Simulation summary

We ran HSE06 on r2SCAN geometries on 1/6[11-2](111) slip in InAs (indium arsenide) (space group F-43m) (glide set, free-electron concentration of 10×10²⁰ cm⁻³) (remark: not checked against measurements; the cell has little or no gap) and found that its γ_usf with in-plane atomic positions held fixed and relaxation along the plane normal is 1034 mJ/m² and its generalised stacking fault energy at complete slip, with relaxation restricted to the normal direction is 37.9 mJ/m².
When 1/2[1-10](111) slip in ZnS (zinc sulfide) (space group F-43m) (shuffle plane, p-type with a carrier density of 2×10²⁰ cm⁻³) is calculated with LDA on r2SCAN geometries (remark: not checked against measurements), the γ_usf with in-plane atomic positions held fixed and relaxation along the plane normal is 992 mJ/m².
We ran LDA on r2SCAN geometries on 1/6[11-2](111) slip in C (carbon) (space group Fd-3m) (glide set, p-type, free carriers 2×10²⁰ /cm³) (remark: not checked against measurements) and found that its γ_usf with in-plane atomic positions held fixed and relaxation along the plane normal is 5621 mJ/m² and its generalised stacking fault energy at complete slip, with relaxation restricted to the normal direction is 267 mJ/m².
When glide by [001] on the (100) slip plane of RuTi (space group Pm-3m) is calculated with r2SCAN meta-GGA (remark: not checked against measurements), the γ_usf with in-plane atomic positions held fixed and relaxation along the plane normal is 2641 mJ/m², the u_max/u_slip on the γ-line, with relaxation only perpendicular to the slip plane is 0.5 and the τ_max (relaxed only along the normal) is 28.45 GPa.